Simulation summary

Task: estimate the GGA-PBEsol result for a (110) film of CaSc4Pd5 (about 9 Å thick (on the ordered crystal's own axes), with Sr for the outermost Ca).
Answer: calculated band gap 0.00 eV